Computed values

Within GGA-PBEsol, the band of the O-H stretch of hydrogen-bonded OH bonded to Si (the lower in wavenumber of 2 such; one mode per cell) at the reacting site before the step In-O-H* + HfCl4 → In-O-HfCl3* + HCl (earlier: InMe3 binds at O-H and loses Me as CH4, then H2O replaces the grafted group's Me with OH, releasing CH4 (twice)) on α-cristobalite SiO2(101) slab bearing 4.9 single silanols (≡Si-OH) per square nanometer of surface (supercell cross-section 1.6 nm²) (remark: such values missed their lab check in r2SCAN+rVV10) is found to have a harmonic wavenumber of 3089 cm^-1.